First-principles data

r2SCAN run on VPd4Pt4 in No. 139 finished: states at the Fermi level = 1.17 per eV per atom
r2SCAN run on Mo2IrPt in Pmm2 finished: states at the Fermi level = 0.51 per eV per atom
r2SCAN+U run on Rb5Np2F12 in No. 2 finished: states at the Fermi level = 0.49 per eV per atom
r2SCAN run on Ca3Au3In in Pnma finished: states at the Fermi level = 0.43 per eV per atom
r2SCAN run on Ni8Pt2Si in No. 12 finished: states at the Fermi level = 0.95 per eV per atom
r2SCAN run on CuGaAl in P4/nmm finished: states at the Fermi level = 0.28 per eV per atom
r2SCAN run on Mn2Pd3Ge in No. 12 finished: states at the Fermi level = 0.46 per eV per atom
r2SCAN run on Ca3AgAu2 in No. 123 finished: states at the Fermi level = 0.72 per eV per atom
r2SCAN run on Mo3NiB3 in No. 63 finished: states at the Fermi level = 0.35 per eV per atom
r2SCAN run on V5Cr in No. 65 finished: states at the Fermi level = 1.30 per eV per atom
r2SCAN run on VCo5Ir6 in No. 71 finished: states at the Fermi level = 0.76 per eV per atom
r2SCAN run on BaRu2Si2 in No. 139 finished: states at the Fermi level = 0.33 per eV per atom